Simulation summary

SnSe5 (C2/m) / r²SCAN+rVV10 / ΔHf: -0.1 eV per atom